## β-Si3N4(10-10) with 4.5 NH2 and 4.5 NH per nm², after replacing 3.0 NH2 per nm² by Br, 1.32 nm² cell
r2SCAN+rVV10 results
remark: from a provisional projection
arithmetic mean of the Br-Si ICOHP over added Br atoms bonded to 1 Si: -6.07 eV
mean ICOBI per Br–Si bond, added Br with 1 Si neighbours: 0.81

## an O vacancy with added H near the interface of monoclinic HfO2(001) on amorphous SiO2, 0.8 Å into the monoclinic HfO2 from interface 2
TASK results
remark: one site in one model; a metastable level in HSE06; the passivant doesn't stay bonded at the defect; includes a wider rearrangement of the stack; the same calculation in HSE06 missed its lab check
Et − EV (+2/+1, m-HfO2): 1.23 eV

## an O vacancy with added 2 H near the interface of amorphous Al2O3 on SnO(001), 1.1 Å into the amorphous Al2O3 from interface 1
r2SCAN+rVV10 results
remark: one site in one model; not checked against measurements
passivation reaction energy relative to H2 molecules, with the Fermi level at SnO midgap (negative if exothermic): -1.29 eV

## fluorinated β-Ga2O3(010), θ(F) = 11.6 nm⁻², ligand transfer F* + B(NMe2)3 → NMe2* + BF(NMe2)2, which hands NMe2 to a top Ga atom (originally bonded to 3 F and 2 O), 1.37 nm² cell
RPBE//r2SCAN+rVV10 results
remark: r2SCAN+rVV10 missed its lab check on barriers; a lower path may exist; a more strongly bound state lies off this path; the surface is metastable, as it has a lower form
Ea,overall (largest rise from any state to a later one, incl. desorption): 1.44 eV

## wurtzite GaN with Mg on 12.5% of the cation sites and Sn on 12.5% of the cation sites, stress-free, one quasi-random Ga36Mg6Sn6N48 cell, single domain
r2SCAN+rVV10 results
remark: this method missed its lab check
d33: 4.4 pm/V
d31: -2.1 pm/V
d15: -4.0 pm/V
d33,f piezo coefficient of a clamped thin film (c-axis direction): 3.20 pm/V

## niobium nitride (NbN) [Fm-3m], under a constant hydrostatic tension of 2 GPa, in tension along [111], other stresses relaxed, stress and strain counted from the hydrostatic state
DFT (r2SCAN) results
remark: in r2SCAN the structure is unstable, or nearly so, even before it's strained
true tensile stress σ at ε = 60%: 95.6 GPa

## adsorbate-free Ir(111) surface, ordered monolayer of the sulfonic acid C18H38O3S (R-SO3H → RSO3* + ½ H2, R = octadecyl), 4.49 molecules per nm², 2 per cell
rev-vdW-DF2 results
remark: this kind of calculation missed its lab check
monolayer thickness (top atom of the uncoated surface to top atom of the molecules, excluding H): 20.8 Å

## amorphous GaZnO_x (Ga/Zn = 1/2), Zn atom (bonded to 4 O; 3.54 Å from the defect) at interstitial H (charge -1; as H on metal; nearest metals Zn at 1.6 Å, Zn at 1.8 Å, Ga at 3.2 Å, Ga at 3.4 Å and Zn at 3.5 Å)
DFT (r2SCAN) results
remark: such values missed their lab check; a learned potential made the glass; usually not the lowest form at this charge; includes a lasting rearrangement of the glass
⁶⁷Zn quadrupolar coupling constant C_Q: 20.9 MHz
electric field gradient asymmetry parameter: 0.78

## the reaction MoH2(EtCp)2* → MoH2(cyclo[C(CH2CH2)CHCHCHCH])(EtCp)* + H* on Mo(110) precovered with 9.1 CO per nm², 1.75 nm² cell
harmonic transition-state theory on RPBE//rev-vdW-DF2 results
remark: an adsorbate's ring lies on the surface, and has nearly left its metal; an adsorbed state may be short-lived; the barrier may be far too high, as the path may not begin at the reactant's lowest pose; may be too fast, as any rise to the separated fragments isn't counted; the reactant is unbound in this method, so this means little
log10 k_fwd (s⁻¹) at 200 °C: -19.1
log10 k_fwd (s⁻¹) at 300 °C: -13.7
log10 k_fwd (s⁻¹) at 400 °C: -9.8

## aqueous conversion of [Cu(H2PO4)2(H2O)]⁻ (trigonal planar, singlet, ligand bound by 2 phosphoryl O, protonated at phosphoryl O ×4) to [Cu(H2PO4)2]⁻ (linear, singlet, ligand bound by 2 phosphoryl O, protonated at phosphoryl O ×4), balanced by liquid water; ligand, in any protonation state: phosphate
LC-ωPBE-D3(BJ)/SMD//B3LYP-D4 with no outer waters results
remark: not checked against measurements
change in standard Gibbs free energy at 25 °C: 2.8 kJ mol⁻¹

## C at the coincidence interface of Cu(111) with Mo(110), most stable interstitial site, one solute atom per 1.11 nm², matched at 10:8 surface cells, rotated by 5.3°, Mo strained by 0.3% and -1.7%
DFT (r2SCAN) results
remark: not checked against measurements; an idealized interface, with no sites tried inside the Mo
solute segregation energy, referenced to an interstitial site in bulk Cu (negative values favour segregation): -1.99 eV

## molybdenum phosphide (MoP) [P-6m2], freestanding 1.13 nm thick membrane with (11-20) surface orientation, made, 7 atomic layers, with 5.6 O atoms/nm² adsorbed in an ordered layer on the top face
DFT (r2SCAN) results
remark: magnetic here, unlike the bulk, perhaps spuriously
perpendicular offset Δz of O above the highest-lying atom of the film: 1.36 Å
smallest O adatom–Mo nearest-neighbour separation: 1.68 Å

## molybdenum carbide (Mo2C) [Pbcn], La diffusion by exchange with a vacancy, on Mo's site, paired with a vacancy of Mo, axes a < c < b, rich limits set by the pure elements or spontaneous vacancies, ignoring other compounds
PBEsol on r2SCAN geometries results
remark: the same calculation in r2SCAN missed its lab check; diffusion in real samples may be far faster
diffusion activation energy at the equilibrium vacancy concentration under Mo-rich conditions: 4.89 eV
diffusion activation energy at the equilibrium vacancy concentration under C-rich conditions: 4.59 eV

## amorphous 5:1:6 indium-gallium-zinc oxide, O atom (bonded to 2 In and 2 Zn; 2.09 Å from the defect) at an O vacancy with one H 3.7 Å away (charge -1; as H on metal; the missing O was bonded to 2 In and 2 Zn; the metals nearest to the vacant site are Zn at 1.8 Å, In at 2.0 Å, Zn at 2.3 Å, In at 2.7 Å and In at 3.4 Å)
HSE06 on r2SCAN geometries results
remark: such values missed their lab check; a learned potential made the glass; it may ionize in a larger cell; metals trap two of the electrons, and in HSE06 such forms are almost never as stable as charge +1
¹⁷O quadrupolar coupling constant C_Q: 2.79 MHz

## gaseous SnHI3, name: hydridotriiodotin
G0W0@ωB97X-D3(BJ)//ωB97X-D3(BJ) results
remark: not checked against measurements
binding energy of occupied level 2, counted from the highest, with levels of like energy grouped: 10.3 eV
binding energy of occupied level 3, counted from the highest, with levels of like energy grouped: 11.9 eV
binding energy of occupied level 4, counted from the highest, with levels of like energy grouped: 12.7 eV
binding energy of occupied level 5, counted from the highest, with levels of like energy grouped: 16.5 eV
binding energy of occupied level 6, counted from the highest, with levels of like energy grouped: 21.3 eV
binding energy of occupied level 7, counted from the highest, with levels of like energy grouped: 22.1 eV

## Zn-doped AlSb (F-43m, 5.4×10²⁰ cm⁻³, 3.12% of Al sites substituted), periodic array of neutral dopants, at the undoped r2SCAN+rVV10 lattice, no spin-orbit coupling
LAK on r2SCAN geometries results
remark: not checked against measurements
height of the L valley above the bottom of the conduction band in the pure host: 0.216 eV
doping-induced shift of the L valley relative to the conduction band edge: -0.005 eV
energy of the Γ valley above the CBM (undoped): 0.705 eV
conduction valley shift (EΓ − Ec)_doped − (EΓ − Ec)_undoped: -0.014 eV

## GaInSSe2 monolayer (α-In2Se3 type, Se-Ga-S-In-Se bottom to top), the polar form is the one with its fourfold metal below, in the reversed form with its fourfold metal above, on the polar form's lattice
DFT (r2SCAN) results
remark: not checked against measurements
valence-band maximum (VBM) vs. vacuum above the slab: -5.656 eV
conduction band minimum relative to the top vacuum level: -3.794 eV

## Ge substituting for Cu at the Σ5 (310)[001] symmetric tilt grain boundary in fcc Cu, one Ge atom per 0.20 nm² of boundary, pulled along its normal at 0 K with the lateral lattice held, 40-site bicrystal 3.6 Å across at its narrowest with boundaries 12 Å apart, strain counted from the clean bicrystal's length, tension positive
DFT-PBEsol results
normal stress at 0% strain: -2.1 GPa
normal stress at 3% strain: 3.7 GPa
normal stress at 6% strain: 8.3 GPa
normal stress at 9% strain: 11.8 GPa
normal stress at 12% strain: 14.2 GPa
normal stress at 15% strain: 14.8 GPa

## HfO2 [Pca21], F on O's site next to Mg on Hf's site, charge 0, spin 1/2, on the O site with 3 Hf at a mean 2.10 Å, about C1 symmetry, nucleus: F with 2 Hf at 2.10 to 2.22 Å and 1 Mg at 2.33 Å, part of the defect, 3.06 Å from the atom with the most spin
PBEsol on HSE06 geometries results
remark: this charge is never the stable one; the electron may be partly the host's own; in a test radical the isotropic part was over 25% off the all-electron value
¹⁹F isotropic hyperfine interaction A_iso: -2.86 MHz
anisotropic hf coupling A_aniso of ¹⁹F (A∥ = A_iso + 2A_aniso): 3.40 MHz

## Σ7 (0001) twist grain boundary in hcp Ti
LDA + Landauer transport results
remark: the same calculation in r2SCAN missed its lab check; its magnetic state is unsure
spin-up specific resistance: 3.88 fΩ m²
RA_↓: 3.88 fΩ m²

## silicon-rich amorphous SiN:H network in which H makes up 13% of the atoms (Si52N56H16 cell), reaction Si-H + NH3 → Si-NH2 + H2 of one molecule with one Si-H bond, at one 1.48 Å bond picked for a low transition state, with the attacked Si bonded to 1 H and 3 N, and the leaving H to 1 Si
r2SCAN+rVV10 results
remark: barely checked against measurements; the glass is a bond-switching model; other bonds change too; probably about 0.2 eV too low, to judge by coupled cluster on molecules; includes the molecule's move from another atom, where it may react more easily; a higher saddle may lie on the way
barrier to reaction from the molecule's energetically most favourable state beside the bond: 1.37 eV

## sixfold-coordinated site on ScF3(100), reaction Sc(CO)* + 3 F* → Sc vacancy + ScF3(CO)(g) at a top Sc atom (originally bonded to 6 F), 1.62 nm² cell
HSE06-D3(BJ)//r2SCAN+rVV10 results
remark: not checked against measurements; a state may be metastable; includes a rearrangement of the surface; the vacancy's form may be peculiar to r2SCAN+rVV10
E_des of the etch product: 4.70 eV

## short-circuited Cu(001)/PbZr0.5Ti0.5O3(001)/Cu(001) capacitor with a tetragonal P4mm film, 16 cation planes thick, ending in (Zr,Ti)O2 below and PbO above, ordered alloy, fcc Cu strained to fit the film, single domain, polarized toward the top interface, planes counted from the interface that the polarization points away from
r2SCAN+rVV10 results
remark: not checked against measurements
mean net Bader charge on the cations of cation layer 13: 2.46 e
mean net Bader charge on the cations of cation layer 14: 1.40 e
mean net Bader charge on the cations of cation layer 15: 2.47 e
mean net Bader charge on the cations of cation layer 16: 0.96 e

## product complex of the gas-phase ligand exchange Cu(dmap)2 + AlH(CH3)2 → CuH(dmap) + Al(dmap)(CH3)2, doublet; dmap: 1-dimethylamino-2-propoxide
ωB97X-D3(BJ) results
entropy minus the summed entropies of the isolated reactants, all at 1 bar and 298 K: -203.6 J/(mol K)
bond length d_O–Al of the additional bond between the two reacting species: 1.91 Å
MBO of the extra O–Al bond between the two reactants: 0.52
net charge of the first reactant fragment from Hirshfeld population analysis: 0.38 e
net unpaired spin population on the atoms from the first reactant: 0.86

## MoF5(ads) → MoF4(ads) + F(ads) on Mo3Si(110) (Si termination, Cl precoverage 7.4 nm⁻²), 1.35 nm² cell
RPBE//rev-vdW-DF2 results
remark: the saddle has no imaginary mode on a rigid slab; the layer rearranges into a higher form than its reference, and a lower one may exist; any barrier to entering the layer is left out
energy of the activated complex relative to the reactant in the gas phase: 1.62 eV

## oxygen interstitial (O_i) in a-In-Ga-Zn-O with In:Ga:Zn = 4:1:1, at a site where it rests at charge 0 as a peroxide ion, with O bonded to Zn at 2.08 Å, In at 2.16 Å, and O bonded to In at 2.18 Å, In at 2.31 Å, Zn at 2.36 Å
hybrid DFT (HSE06) results
remark: a learned potential made the glass; not checked against measurements, and a related check on crystals missed; a single hole may be bound too weakly; one site in one model
effective U of the defect: -1.02 eV

## Hf0.5Zr0.5O2 (polar orthorhombic Pca2₁) doped with Sr on 3.12% of the cation sublattice and charge-balanced by vacancies on 1.56% of O sites, (111) film at -1% biaxial strain, one quasi-random Zr16Hf15SrO63 cell, uniform polarization reversal with oxygen crossing the cation planes, through Pbcm
HSE06 on r2SCAN+rVV10 geometries results
computed Eg (at the transition state): 5.0 eV

## CoCp2 adsorbed on 4H-SiC(0001), with one H on each top Si atom, coverage 1.02 per nm², intact
r2SCAN+rVV10 results
remark: the gap nearly closes, so it's sensitive to the cell and method
E_def,surf: 0.00 eV
adsorbate preparation energy: 0.00 eV
adsorbate-surface interaction energy relative to the deformed fragments: -0.38 eV
ΔEc,nl on adsorption (nonlocal dispersion term): -0.30 eV

## initially bare HfN(100), after adsorbing 29.4 F per nm², removal of one surface atom as HfF(g), 0.81 nm² cell
rev-vdW-DF2//r2SCAN+rVV10 results
remark: not checked against measurements; a rebuilt layer, which a real surface needn't reach; an upper bound; the slab may be too thin
lowest-energy removal cost among the sites examined, any ligands taken off the surface: 12.16 eV

## Cl interstitial in an Ru(0001)/amorphous HfO2/Ru(0001) stack, 1.8 Å from the electrode's outer plane at interface 1, 10.5×10¹³ per cm²
hybrid DFT (HSE06) results
remark: one site in one model; run without spin
Bader electron transfer from the defect to the electrode: -0.40
Bader charge of the Cl atom: -0.46 e

## pristine TiN(100), surface N atom (bonded to 5 Ti, and to Si of the adsorbate; 0.1 Å above the adsorbate-free surface's top heavy atom) beside the adsorbed product of the step SiH3(NSi2H6) → SiH3* + NSi2H6*, coverage 0.86 per nm²
PBEsol ΔSCF on r2SCAN+rVV10 geometries results
remark: its lab check passed, but had no case like this; the program warned about the relaxation's electronic state; the product may have lower forms
BE(N 1s) relative to the Fermi edge with single-line experimental calibration: 397.80 eV
N 1s core-level shift with respect to the substrate line: 0.37 eV

## exchange reaction WHF5(g) + SiH4(g) → WH2F4(g) + SiH3F(g)
ωB97M-V//ωB97X-D3(BJ) results
remark: not checked against measurements
enthalpy change of the reaction at 298 K: -35.9 kJ mol⁻¹
Gibbs free energy change for the reaction at 100 °C and 1 bar: -37.8 kJ mol⁻¹
Gibbs free energy change for the reaction at 200 °C and 1 bar: -38.5 kJ mol⁻¹
Gibbs free energy change for the reaction at 300 °C and 1 bar: -39.2 kJ mol⁻¹
Gibbs free energy change for the reaction at 400 °C and 1 bar: -39.9 kJ mol⁻¹